{"compound": "OH-covered m-HfO₂(1̄11) (terminal hydroxyls: 2.3 nm⁻², bridging hydroxyls: 2.3 nm⁻²)", "system": "reaction O-H* + HfCl4 → O-HfCl3* + HCl at a full inhibitor layer of (dimethylamino)trimethylsilane (bound by SiMe3(NMe2) + H* → SiC3H9* + C2H7N; 3.1 per nm²), 1.31 nm² periodic slab model", "method": "rev-vdW-DF2//r2SCAN+rVV10", "remark": "not checked against measurements; other bonds change too", "overall reaction energy, separated reactants to separated products [eV]": 0.73}
{"compound": "bare Mo(110)", "system": "reaction [C4H9S]* + AlCl3 → Cl* + [C4H9S]AlCl2 at a full inhibitor layer of butanethiol (bound by BuSH → C4H9S* + ½ H2; 5.9 per nm²), 1.54 nm² cell, gas at 10 Pa", "method": "transition-state theory on optB88-vdW//r2SCAN+rVV10", "remark": "not checked against measurements; from a constrained structure, not a true saddle; the products lie above the transition state; the top may be a constrained point on the way into the layer; with estimated vibrations", "Arrhenius activation energy E_a with the adsorbed state as initial state, T = 250 °C [eV]": 2.31, "decadic logarithm of the rate coefficient in s⁻¹ for reaction out of the adsorbed state at 250 °C": -9.6, "log10 of the reaction probability per impingement at T = 250 °C": -21.5}
{"compound": "pristine TiC(100)", "system": "reaction Hf(NEtMe)4 → Hf(NEtMe)3* + NEtMe* (Hf(NEtMe)4 = tetrakis(ethylmethylamido)hafnium), 1.21 nm² periodic slab model", "method": "r2SCAN+rVV10", "remark": "not checked against measurements", "ΔE, separated reactants → adsorbed products [eV]": -2.08}
{"compound": "amorphous MoO₃ slab with a surface OH density of 4.1 per nm², modeling the native oxide on molybdenum", "system": "reaction [C5H4N]H* + HfCl4 → [C5H4N]HfCl3* + HCl at a full inhibitor layer of pyridine (bound by pyridine → C5H4N* + H*; 2.0 per nm²), 1.46 nm² periodic slab model", "method": "r2SCAN+rVV10", "remark": "not checked against measurements; from a constrained structure, not a true saddle; its electronic state is in doubt; one patch of a glass that a learned potential made", "reaction barrier from the adsorbed state [eV]": 2.32}
{"compound": "bare Ru(0001) slab", "system": "reaction C8H10N* + H2 → PhNMe2 + H* at a full inhibitor layer of N,N-dimethylaniline (bound by PhNMe2 → C8H10N* + ½ H2; 1.9 per nm²), 1.57 nm² supercell, gas pressure 10 Pa", "method": "transition-state theory on rev-vdW-DF2//r2SCAN+rVV10", "remark": "r2SCAN+rVV10 missed its lab check on layers' densities and losses; a lower path may exist; the loss may only thin the layer; the saddle may be that of another motion", "log10 of the net rate per site in s⁻¹ at 150 °C, for this reaction in the absence of competing ones": -8.9, "log10 of the net rate per site in s⁻¹ at 250 °C, for this reaction in the absence of competing ones": -5.3, "log10 of the net rate per site in s⁻¹ at 350 °C, for this reaction in the absence of competing ones": -2.9, "log10 of the net rate per site in s⁻¹ at 450 °C, for this reaction in the absence of competing ones": -1.3}
{"compound": "amorphous WO₃ with 4.1 OH/nm² (model of the native oxide on W)", "system": "reaction [C4H9O3P]H* + Ru(EtCp)2 → [C4H9O3P]Ru(EtCp)* + EtCpH (Ru(EtCp)2 = bis(ethylcyclopentadienyl)ruthenium) at a full inhibitor layer of butylphosphonic acid (bound by BuPO3H2 + OH* → PC4H10O3* + H2O; 1.4 per nm²), 1.46 nm² supercell, gas pressure 10 Pa", "method": "transition-state theory on optB88-vdW//r2SCAN+rVV10", "remark": "not checked against measurements; an electron may have moved between the precursor and the surface; its electronic state is in doubt; may be too low, as electrons probably enter the slab's coarsely sampled conduction band; one patch of a glass that a learned potential made; with estimated vibrations", "log10 of the net rate per site in s⁻¹ at 150 °C, for this reaction in the absence of competing ones": -15.0}
{"compound": "bare TiN(100)", "system": "reaction [C6H6N]* + MoOCl4 → Cl* + [C6H6N]MoOCl3 at a full inhibitor layer of aniline (bound by aniline → C6H6N* + ½ H2; 4.5 per nm²), 1.78 nm² cell", "method": "rev-vdW-DF2//r2SCAN+rVV10", "remark": "not checked against measurements; other bonds change too; the top may be a constrained point on the way into the layer", "E_TS − E(separated reactants) [eV]": 0.05}
{"compound": "dimerized Si(100)-(2×1) slab bearing one NH₂ per dimer along one side of the row and one H per dimer along the other", "system": "HfCl4 adsorbed on a full inhibitor layer of butanethiol (bound by BuSH + NH2* → C4H9S* + NH3; 3.4 per nm²), 1.18 nm² periodic slab model", "method": "transition-state theory on HSE06-D3(BJ)//r2SCAN+rVV10", "remark": "not checked against measurements; with estimated vibrations", "Arrhenius E_des for intact molecular desorption at 250 °C [eV]": 1.04, "log10 of the molecular desorption rate constant in s⁻¹ at 150 °C": 4.6, "log10 of the molecular desorption rate constant in s⁻¹ at 250 °C": 7.0, "log10 of the molecular desorption rate constant in s⁻¹ at 350 °C": 8.6}